DFT results

- low-density amorphous InGaZnO4 (5.24 g/cm³), Ga atom (bonded to 4 O at 1.84 to 1.88 Å), defect-free, melt-quenched sample 2: LAK on r2SCAN geometries (remark: such values missed their lab check; a learned potential made the glass) quadrupole coupling C_Q of ⁷¹Ga 18.3 MHz